Computed values

Ba5In2Sn (I4/mcm, no. 140) by r²SCAN -> states at Fermi level with spin-orbit coupling 0.50 per eV per atom
O16Pt12Zn (Fm-3, no. 202) by r²SCAN -> states at Fermi level with spin-orbit coupling 0.43 per eV per atom, cohesive energy with spin-orbit coupling 4.40 eV/atom
La2Ir3PtSn4 (P-4m2) by r²SCAN -> states at Fermi level with spin-orbit coupling 0.60 per eV per atom
CsK2Te6 (C2/m, no. 12) by r²SCAN+rVV10 -> states at Fermi level with spin-orbit coupling 0.27 per eV per atom
Ag4AlAu (Cmmm, no. 65) by r²SCAN -> states at Fermi level with spin-orbit coupling 0.27 per eV per atom
FeIr3Ti4 (I4/mmm, no. 139) by r²SCAN -> states at Fermi level with spin-orbit coupling 0.49 per eV per atom, cohesive energy with spin-orbit coupling 6.08 eV/atom
Al3Ni2Ta (P4/mmm, no. 123) by r²SCAN -> states at Fermi level with spin-orbit coupling 0.36 per eV per atom, cohesive energy with spin-orbit coupling 5.13 eV/atom
CrIr2Pd (R-3m) by r²SCAN -> states at Fermi level with spin-orbit coupling 0.85 per eV per atom
MnTa2Te4 (C2/m, no. 12) by r²SCAN -> states at Fermi level with spin-orbit coupling 0.33 per eV per atom
CuPd4Sn3Sr2 (P-4m2, no. 115) by r²SCAN -> states at Fermi level with spin-orbit coupling 0.47 per eV per atom
Au2CaSn3 (C2/m, no. 12) by r²SCAN -> states at Fermi level with spin-orbit coupling 0.38 per eV per atom
Au3Ca2MgZn4 (P-4m2, no. 115) by r²SCAN -> states at Fermi level with spin-orbit coupling 0.42 per eV per atom
Li2MnTe4U (P2/m, no. 10) by r²SCAN+rVV10 -> states at Fermi level with spin-orbit coupling 0.26 per eV per atom
Au5In (C2/m, no. 12) by r²SCAN -> states at Fermi level with spin-orbit coupling 0.31 per eV per atom
MgRh3Ta2 (P4/mmm, no. 123) by r²SCAN -> states at Fermi level with spin-orbit coupling 0.69 per eV per atom, cohesive energy with spin-orbit coupling 5.96 eV/atom
CuIr2O6 (P42/mnm, no. 136) by r²SCAN+U -> states at Fermi level with spin-orbit coupling 0.40 per eV per atom
Ca3IrZn3 (C2/m) by r²SCAN -> states at Fermi level with spin-orbit coupling 0.54 per eV per atom, cohesive energy with spin-orbit coupling 2.78 eV/atom
La6Ag5Sn (Immm) by r²SCAN -> states at Fermi level with spin-orbit coupling 0.98 per eV per atom
Ir2RhV (Ama2, no. 40) by r²SCAN -> states at Fermi level with spin-orbit coupling 0.42 per eV per atom, cohesive energy with spin-orbit coupling 6.19 eV/atom
Ir9Mn2Ni (P4/mmm, no. 123) by r²SCAN -> states at Fermi level with spin-orbit coupling 0.87 per eV per atom, cohesive energy with spin-orbit coupling 5.85 eV/atom
Ag3F3I (C2/m, no. 12) by r²SCAN -> states at Fermi level with spin-orbit coupling 0.68 per eV per atom
ScPt2Au (P4/mmm) by r²SCAN -> states at Fermi level with spin-orbit coupling 0.08 per eV per atom
AgCs2I (Cmcm, no. 63) by r²SCAN+rVV10 -> states at Fermi level with spin-orbit coupling 0.11 per eV per atom
LiLaTe (P-6m2) by r²SCAN+rVV10 -> states at Fermi level with spin-orbit coupling 0.09 per eV per atom
InPtZr (P-62m, no. 189) by r²SCAN -> states at Fermi level with spin-orbit coupling 0.25 per eV per atom
Sc3PtC (Pm-3m) by r²SCAN -> states at Fermi level with spin-orbit coupling 0.76 per eV per atom, cohesive energy with spin-orbit coupling 5.77 eV/atom
B2BaLaPt8 (P6/mmm, no. 191) by r²SCAN -> states at Fermi level with spin-orbit coupling 0.27 per eV per atom
CuHf4Ni3 (Pmm2, no. 25) by r²SCAN -> states at Fermi level with spin-orbit coupling 0.60 per eV per atom, cohesive energy with spin-orbit coupling 5.62 eV/atom
Pt6YZn (P4/mmm, no. 123) by r²SCAN -> states at Fermi level with spin-orbit coupling 0.79 per eV per atom, cohesive energy with spin-orbit coupling 5.23 eV/atom